DFT results

PBEsol predicts that Ti on the Ag site (Ti$_{Ag}$) (6-fold site) in cubic Ag4 O4 S1 Te1 [P2$_{1}$3] (1 of 16 replaced) has an average distance from the dopant site to its nearest neighbor of 1.915 angstrom and a volumetric strain based on volume per atom of 2.645 %.

r2SCAN predicts that As on the O site (As$_{O}$) in cubic Cs3 F1 O4 Te1 [P-43m] (1 of 16 replaced) has an average distance from the dopant site to its nearest neighbor of 2.122 angstrom and a volumetric strain based on volume per atom of 1.607 %.

r2SCAN gives O on the F site (O$_{F}$) (1-fold site) in monoclinic cesium tetrafluoroantimonate(III) [C2] (1 of 16 replaced) an average distance from the dopant site to its nearest neighbor of 1.963 angstrom and a volumetric strain based on volume per atom of -1.484 %.

HSE06 gives Se on the O site (Se$_{O}$) (5-fold site) in orthorhombic Cs3 O4 Re1 [Imm2] (1 of 16 replaced) an average distance from the dopant site to its nearest neighbor of 2.502 angstrom and a volumetric strain based on volume per atom of 4.279 %.